Computed values

Q: What does transition-state theory on rev-vdW-DF2//r²SCAN+rVV10 (no better than guessing on published processes) give for the initial uptake of (tert-butylimido)tris(dimethylamido)tantalum after the inhibitor aniline (100 Pa; a full layer wherever it stays) on bare W(110) versus amorphous SiO2 with 4.1 OH per nm² (precursor at 10 Pa) (remark: this method missed its lab check on sticking probabilities; first steps on ideal surfaces, not a film's selectivity; one patch of a glass that a learned potential made; the slab has a lower form; this approach missed its lab check on selectivity; uptake on W(110) is rough)?
A: The log10 of the uptake rate ratio of W(110) to SiO<sub>2</sub> at 150 °C is -4.5, the log10 of the uptake rate ratio of W(110) to SiO<sub>2</sub> at 250 °C is -5.7 and the log10 of the uptake rate ratio of W(110) to SiO<sub>2</sub> at 350 °C is -6.3.